DFT results

Cl-terminated Si(111) with one Cl per top-layer Si atom, etch step (*Si)3SiCl + Cl2(g) → (*Si)2SiCl2 + *SiCl (Cl2 breaking the Si-Si back bond), 1.15 nm² supercell | RPBE//r²SCAN+rVV10 (remark: not checked against measurements) | initial-state adsorption energy E_ads (negative values indicate binding) 0.11 eV
α-cristobalite SiO2(101) with 4.9 single silanols per nm², reaction O-H* + SiHCl3 → O-SiCl3* + H2 (first ligand exchange), 1.63 nm² cell | r²SCAN+rVV10 (remark: not checked against measurements) | initial-state adsorption energy ΔE_ads (negative if energetically favourable) -0.43 eV | reaction energy with reactants and products at infinite separation -1.27 eV | ΔE (separated reactants → adsorbed products, before desorption) -1.32 eV | desorption energy of the gas-phase product 0.05 eV